amorphous Si2N2O (1.7 NH2/nm², 3.4 OH/nm², 3.4 NH/nm²), reaction O-[C3H9Si]* + Hf(NMe2)4 → O-Hf(NMe2)3* + [C3H9Si]NMe2 (Hf(NMe2)4 = tetrakis(dimethylamido)hafnium) at a full inhibitor layer of (dimethylamino)trimethylsilane (bound by SiMe3(NMe2) + H* → SiC3H9* + C2H7N; 2.5 per nm²), less one molecule per cell,, 1.18 nm² supercell, gas pressure 10 Pa / transition-state theory on r2SCAN+rVV10 (remark: not checked against measurements; from a constrained structure, not a true saddle; its edge-sharing tetrahedra may be unusually reactive; one patch of a glass that a learned potential made; the slab has a lower form; with estimated vibrations) / log10 of the net rate per site in s⁻¹ at 150 °C, ignoring competing reactions -27.0 / log10 of the net rate per site in s⁻¹ at 250 °C, ignoring competing reactions -23.1 / log10 of the net rate per site in s⁻¹ at 350 °C, ignoring competing reactions -20.5
amorphous MoO3 with 4.1 OH per nm² (a model of molybdenum's native oxide), reaction [C2H5O]* + Ru(EtCp)2 → EtCp* + [C2H5O]Ru(EtCp) (Ru(EtCp)2 = bis(ethylcyclopentadienyl)ruthenium) at a full inhibitor layer of ethanol (bound by EtOH + OH* → C2H5O* + H2O; 3.4 per nm²), 1.46 nm² cell, gas at 10 Pa / transition-state theory on HSE06-D3(BJ)//r2SCAN+rVV10 (remark: not checked against measurements; from a constrained structure, not a true saddle; its electronic state is in doubt; one patch of a glass that a learned potential made; the products lie above the transition state; with estimated vibrations) / log10 of the net rate per site in s⁻¹ at 250 °C, ignoring competing reactions -19.6
pristine Ru(0001), reaction [C6H12BO2]* + Ru(EtCp)2 → EtCp* + [C6H12BO2]Ru(EtCp)* (Ru(EtCp)2 = bis(ethylcyclopentadienyl)ruthenium) at a full inhibitor layer of pinacolborane (bound by HBpin → BC6H12O2* + ½ H2; 2.5 per nm²), simulation cell cross-section 1.57 nm² / rev-vdW-DF2//r2SCAN+rVV10 (remark: not checked against measurements; from a constrained structure, not a true saddle) / ETS relative to the separated reactants 5.98 eV / activation energy from the adsorbed state 6.53 eV
model Ru native oxide: disordered RuO2 overlayer on Ru(0001), 3.8 OH per nm², reaction C4H12NOSi* + H* → C4H13NOSi at a full inhibitor layer of bis(dimethylamino)dimethylsilane (bound by SiMe2(NMe2)2 + H* → SiC4H12N* + C2H7N; 1.9 per nm²), simulation cell cross-section 1.57 nm² / transition-state theory on r2SCAN+rVV10 (remark: this method missed its lab check on layers' densities and losses; one patch of a glass that a learned potential made) / Arrhenius activation energy of the forward reaction at 250 °C 0.26 eV / base-10 logarithm of the forward frequency factor in s⁻¹ at 250 °C 11.5 / 250 °C rate constant in the forward direction, as log10(k/s⁻¹) 9.0 / log10 of the rate constant of the reverse reaction in s⁻¹ at 250 °C 12.6 / activation energy from the local Arrhenius slope for gaseous product desorption at 250 °C 1.90 eV / log10 of the pre-exponential factor for product desorption in s⁻¹ at 250 °C 21.4